First-principles data

formula  space group  system  method  remark  result
zirconium(I) chloride (ZrCl)  R-3m  DFT-r2SCAN optimised crystal structure  PBEsol + Boltzmann transport with a constant relaxation time  the same calculation in r2SCAN missed its lab check on Hall coefficients for a constant mean free path; without dispersion, so weakly bound layers or chains may lie too far apart; the lattice has imaginary phonons at 295 K in one or more functionals; the mean Hall coefficient's sign depends on the scattering that is assumed; so anisotropic that a polycrystal's value can lie far from the mean; numerically unsure, as it hardly conducts in one direction  normal Hall coefficient at 295 K (low field along a, negative for n-type conduction) -53.1 ×10⁻¹⁰ m³/C; 295 K low-field ordinary Hall coefficient (B along c, electrons negative, holes positive) 27.0 ×10⁻¹⁰ m³/C; orientation-averaged normal Hall coefficient at 295 K (low field, negative for n-type conduction) -26.4 ×10⁻¹⁰ m³/C
Rh2Al9 intermetallic  P21/c  r2SCAN-relaxed structure, a < b < c  r2SCAN+SOC + Boltzmann transport with a constant relaxation time  the same calculation in r2SCAN missed its lab check on Hall coefficients for a constant mean free path  orientation-averaged normal Hall coefficient at 295 K (low field, negative for n-type conduction) 2.59 ×10⁻¹⁰ m³/C
rhodium molybdenum oxide (Rh2MoO6)  P42/mnm  DFT-r2SCAN optimised crystal structure  r2SCAN + Boltzmann transport with a constant mean free path  this method missed its lab check; it has a gap, or nearly one, in some functional, so may be no metal; the mean Hall coefficient's sign depends on the scattering that is assumed  normal Hall coefficient at 295 K (low field along a, negative for n-type conduction) 16.7 ×10⁻¹⁰ m³/C; 295 K low-field ordinary Hall coefficient (B along c, electrons negative, holes positive) -3.62 ×10⁻¹⁰ m³/C; orientation-averaged normal Hall coefficient at 295 K (low field, negative for n-type conduction) 9.91 ×10⁻¹⁰ m³/C
Ba5Pb3 intermetallic  I4/mcm  DFT-r2SCAN optimised crystal structure  HSE06 + Boltzmann transport with a constant relaxation time  the same calculation in r2SCAN missed its lab check on Hall coefficients for a constant mean free path; the structure isn't fully relaxed; its Fermi surface is small, so slight doping could change this greatly; so anisotropic that a polycrystal's value can lie far from the mean  normal Hall coefficient at 295 K (low field along a, negative for n-type conduction) -193 ×10⁻¹⁰ m³/C; 295 K low-field ordinary Hall coefficient (B along c, electrons negative, holes positive) 148 ×10⁻¹⁰ m³/C; orientation-averaged normal Hall coefficient at 295 K (low field, negative for n-type conduction) -79.2 ×10⁻¹⁰ m³/C
lanthanum rhodium silicide (La2RhSi3)  P6/mmm  DFT-r2SCAN optimised crystal structure  PBEsol + Boltzmann transport with a constant mean free path  the same calculation in r2SCAN missed its lab check  normal Hall coefficient at 295 K (low field along a, negative for n-type conduction) -1.29 ×10⁻¹⁰ m³/C; 295 K low-field ordinary Hall coefficient (B along c, electrons negative, holes positive) 24.4 ×10⁻¹⁰ m³/C; orientation-averaged normal Hall coefficient at 295 K (low field, negative for n-type conduction) 7.28 ×10⁻¹⁰ m³/C
NiSi  Pmmn  r2SCAN structure, axes a < b < c  PBEsol + Boltzmann transport with a constant relaxation time  the same calculation in r2SCAN missed its lab check on Hall coefficients for a constant mean free path; the mean Hall coefficient's sign depends on the scattering that is assumed  normal Hall coefficient at 295 K (low field along a, negative for n-type conduction) 2.43 ×10⁻¹⁰ m³/C; ordinary RH (B ∥ b, B → 0, 295 K) -0.849 ×10⁻¹⁰ m³/C; 295 K low-field ordinary Hall coefficient (B along c, electrons negative, holes positive) 1.49 ×10⁻¹⁰ m³/C; orientation-averaged normal Hall coefficient at 295 K (low field, negative for n-type conduction) 1.02 ×10⁻¹⁰ m³/C
rhodium phosphide (Rh3P2)  P-4m2  DFT-r2SCAN optimised crystal structure  PBEsol + Boltzmann transport with a constant relaxation time  the same calculation in r2SCAN missed its lab check on Hall coefficients for a constant mean free path; the lattice has imaginary phonons at 295 K in one or more functionals  normal Hall coefficient at 295 K (low field along a, negative for n-type conduction) 0.007 ×10⁻¹⁰ m³/C; 295 K low-field ordinary Hall coefficient (B along c, electrons negative, holes positive) -0.617 ×10⁻¹⁰ m³/C; orientation-averaged normal Hall coefficient at 295 K (low field, negative for n-type conduction) -0.201 ×10⁻¹⁰ m³/C
C36 TiCr2  -  DFT-r2SCAN optimised crystal structure  HSE06 + Boltzmann transport with a constant mean free path  the same calculation in r2SCAN missed its lab check; the mean Hall coefficient's sign depends on the scattering that is assumed  normal Hall coefficient at 295 K (low field along a, negative for n-type conduction) -2.23 ×10⁻¹⁰ m³/C; 295 K low-field ordinary Hall coefficient (B along c, electrons negative, holes positive) 3.61 ×10⁻¹⁰ m³/C; orientation-averaged normal Hall coefficient at 295 K (low field, negative for n-type conduction) -0.279 ×10⁻¹⁰ m³/C
YRh2B2C  I4/mmm  DFT-r2SCAN optimised crystal structure  PBEsol + Boltzmann transport with a constant relaxation time  the same calculation in r2SCAN missed its lab check on Hall coefficients for a constant mean free path  normal Hall coefficient at 295 K (low field along a, negative for n-type conduction) 2.00 ×10⁻¹⁰ m³/C; 295 K low-field ordinary Hall coefficient (B along c, electrons negative, holes positive) 1.05 ×10⁻¹⁰ m³/C; orientation-averaged normal Hall coefficient at 295 K (low field, negative for n-type conduction) 1.69 ×10⁻¹⁰ m³/C
calcium platinum silicide (CaPtSi)  P21/c  r2SCAN cell and atomic positions, with c > a > b  r2SCAN + Boltzmann transport with a constant mean free path  this method missed its lab check; a component's sign depends on the scattering that is assumed; the bands' parts of the mean Hall coefficient nearly cancel, so unequal scattering could change even its sign  orientation-averaged normal Hall coefficient at 295 K (low field, negative for n-type conduction) 2.81 ×10⁻¹⁰ m³/C
Na2In intermetallic  C2221  structure optimized with r2SCAN, axes chosen so that b > c > a  PBEsol + Boltzmann transport with a constant mean free path  the same calculation in r2SCAN missed its lab check; its Fermi surface is small, so slight doping could change this greatly  normal Hall coefficient at 295 K (low field along a, negative for n-type conduction) -53.6 ×10⁻¹⁰ m³/C; ordinary RH (B ∥ b, B → 0, 295 K) -135 ×10⁻¹⁰ m³/C; 295 K low-field ordinary Hall coefficient (B along c, electrons negative, holes positive) -133 ×10⁻¹⁰ m³/C; orientation-averaged normal Hall coefficient at 295 K (low field, negative for n-type conduction) -107 ×10⁻¹⁰ m³/C
CsCl-type LuZn  -  DFT-r2SCAN optimised crystal structure  r2SCAN+SOC + Boltzmann transport with a constant mean free path  the same calculation in r2SCAN missed its lab check; the mean Hall coefficient's sign depends on the scattering that is assumed  ordinary low-field Hall coefficient RH at 295 K (negative for electrons) 1.09 ×10⁻¹⁰ m³/C
columbium (Nb)  Im-3m  DFT-r2SCAN optimised crystal structure  r2SCAN + Boltzmann transport with a constant relaxation time  this method missed its lab check on Hall coefficients for a constant mean free path  ordinary low-field Hall coefficient RH at 295 K (negative for electrons) 0.791 ×10⁻¹⁰ m³/C
scandium gallium carbide (Sc3GaC)  Pm-3m  DFT-r2SCAN optimised crystal structure  LAK + Boltzmann transport with a constant relaxation time  the same calculation in r2SCAN missed its lab check on Hall coefficients for a constant mean free path; its Fermi surface is small, so slight doping could change this greatly  ordinary low-field Hall coefficient RH at 295 K (negative for electrons) -148 ×10⁻¹⁰ m³/C
Pt9Cu3B5  P-62m  r2SCAN structure  r2SCAN + Boltzmann transport with a constant mean free path  this method missed its lab check; the mean Hall coefficient's sign depends on the scattering that is assumed; the bands' parts of the mean Hall coefficient nearly cancel, so unequal scattering could change even its sign; so anisotropic that a polycrystal's value can lie far from the mean  normal Hall coefficient at 295 K (low field along a, negative for n-type conduction) -7.26 ×10⁻¹⁰ m³/C; 295 K low-field ordinary Hall coefficient (B along c, electrons negative, holes positive) 6.30 ×10⁻¹⁰ m³/C; orientation-averaged normal Hall coefficient at 295 K (low field, negative for n-type conduction) -2.74 ×10⁻¹⁰ m³/C
zirconium nickel silicide (ZrNi2Si2)  I4/mmm  DFT-r2SCAN optimised crystal structure  LAK + Boltzmann transport with a constant relaxation time  the same calculation in r2SCAN missed its lab check on Hall coefficients for a constant mean free path  normal Hall coefficient at 295 K (low field along a, negative for n-type conduction) 1.46 ×10⁻¹⁰ m³/C; 295 K low-field ordinary Hall coefficient (B along c, electrons negative, holes positive) 0.220 ×10⁻¹⁰ m³/C; orientation-averaged normal Hall coefficient at 295 K (low field, negative for n-type conduction) 1.04 ×10⁻¹⁰ m³/C
Hf3Ni7  P-1  r2SCAN structure, axes a < b < c  r2SCAN + Boltzmann transport with a constant mean free path  this method missed its lab check; the bands' parts of the mean Hall coefficient nearly cancel, so unequal scattering could change even its sign  orientation-averaged normal Hall coefficient at 295 K (low field, negative for n-type conduction) 1.40 ×10⁻¹⁰ m³/C
pyrite-type copper ditelluride  -  DFT-r2SCAN optimised crystal structure  HSE06 + Boltzmann transport with a constant mean free path  the same calculation in r2SCAN missed its lab check  ordinary low-field Hall coefficient RH at 295 K (negative for electrons) 1.86 ×10⁻¹⁰ m³/C
NbRh3  P63/mmc  r2SCAN structure  HSE06 + Boltzmann transport with a constant mean free path  the same calculation in r2SCAN missed its lab check; may not be converged  normal Hall coefficient at 295 K (low field along a, negative for n-type conduction) 1.01 ×10⁻¹⁰ m³/C; 295 K low-field ordinary Hall coefficient (B along c, electrons negative, holes positive) 3.23 ×10⁻¹⁰ m³/C; orientation-averaged normal Hall coefficient at 295 K (low field, negative for n-type conduction) 1.75 ×10⁻¹⁰ m³/C
lanthanum palladium antimonide (LaPdSb)  P63/mmc  DFT-r2SCAN optimised crystal structure  HSE06 + Boltzmann transport with a constant relaxation time  the same calculation in r2SCAN missed its lab check on Hall coefficients for a constant mean free path; without dispersion, so weakly bound layers or chains may lie too far apart; its Fermi surface is small, so slight doping could change this greatly; so anisotropic that a polycrystal's value can lie far from the mean  normal Hall coefficient at 295 K (low field along a, negative for n-type conduction) 266 ×10⁻¹⁰ m³/C; 295 K low-field ordinary Hall coefficient (B along c, electrons negative, holes positive) 277 ×10⁻¹⁰ m³/C; orientation-averaged normal Hall coefficient at 295 K (low field, negative for n-type conduction) 270 ×10⁻¹⁰ m³/C
L12 PtCu3  -  DFT-r2SCAN optimised crystal structure  PBEsol + Boltzmann transport with a constant relaxation time  the same calculation in r2SCAN missed its lab check on Hall coefficients for a constant mean free path; the mean Hall coefficient's sign depends on the scattering that is assumed  ordinary low-field Hall coefficient RH at 295 K (negative for electrons) -0.473 ×10⁻¹⁰ m³/C
BaAu5 intermetallic  P6/mmm  DFT-r2SCAN optimised crystal structure  LAK + Boltzmann transport with a constant mean free path  the same calculation in r2SCAN missed its lab check; a component's sign depends on the scattering that is assumed; so anisotropic that a polycrystal's value can lie far from the mean  normal Hall coefficient at 295 K (low field along a, negative for n-type conduction) -0.711 ×10⁻¹⁰ m³/C; 295 K low-field ordinary Hall coefficient (B along c, electrons negative, holes positive) -4.48 ×10⁻¹⁰ m³/C; orientation-averaged normal Hall coefficient at 295 K (low field, negative for n-type conduction) -1.97 ×10⁻¹⁰ m³/C
niobium nickel telluride (NbNiTe5)  Cmcm  r2SCAN-relaxed structure, a < b < c  r2SCAN + Boltzmann transport with a constant relaxation time  this method missed its lab check on Hall coefficients for a constant mean free path; without dispersion, so weakly bound layers or chains may lie too far apart; a component's sign depends on the scattering that is assumed; so anisotropic that a polycrystal's value can lie far from the mean  normal Hall coefficient at 295 K (low field along a, negative for n-type conduction) -28.8 ×10⁻¹⁰ m³/C; ordinary RH (B ∥ b, B → 0, 295 K) 4.95 ×10⁻¹⁰ m³/C; 295 K low-field ordinary Hall coefficient (B along c, electrons negative, holes positive) -2.16 ×10⁻¹⁰ m³/C; orientation-averaged normal Hall coefficient at 295 K (low field, negative for n-type conduction) -8.66 ×10⁻¹⁰ m³/C
InTaS2  P-6m2  r2SCAN structure  r2SCAN+SOC + Boltzmann transport with a constant mean free path  the same calculation in r2SCAN missed its lab check; a component's sign depends on the scattering that is assumed; so anisotropic that a polycrystal's value can lie far from the mean  normal Hall coefficient at 295 K (low field along a, negative for n-type conduction) 5.04 ×10⁻¹⁰ m³/C; 295 K low-field ordinary Hall coefficient (B along c, electrons negative, holes positive) 1.69 ×10⁻¹⁰ m³/C; orientation-averaged normal Hall coefficient at 295 K (low field, negative for n-type conduction) 3.93 ×10⁻¹⁰ m³/C